{"formula": "monoclinic CsRbH₂Te₂", "sg": "Pm", "case": "periodic 1/1 multilayer", "xc": "r2SCAN+D3(BJ)-ATM", "mean electronic relative permittivity": 3.199, "long-wavelength refractive index (mean over directions)": 1.789}
{"formula": "rhombohedral Cu₂ScAlO₄", "sg": "R3̄m", "case": "periodic 1/1 multilayer", "xc": "PBEsol", "mean electronic relative permittivity": 5.905, "onset of strong absorption (10 per μm) [eV]": 2.278, "reflectance at 589 nm [%]": 25.73, "refractive index at 589 nm": 3.054, "extinction coefficient at 589 nm": 0.105, "refractive index at 193 nm": 1.712}
{"formula": "HgCN2", "sg": "R-3m", "xc": "PBEsol", "remark": "doubtful", "mean electronic relative permittivity": 6.841, "long-wavelength refractive index (mean over directions)": 2.615}
{"formula": "trigonal SrCaO₂", "sg": "P3̄m1", "case": "periodic 3/3 multilayer", "xc": "PBEsol", "mean electronic relative permittivity": 3.892, "long-wavelength refractive index (mean over directions)": 1.973, "birefringence (extraordinary less ordinary index)": 0.003}
{"formula": "monoclinic YBiO₄", "sg": "C2/c", "xc": "PBEsol", "remark": "doubtful", "mean electronic relative permittivity": 6.342, "long-wavelength refractive index (mean over directions)": 2.518}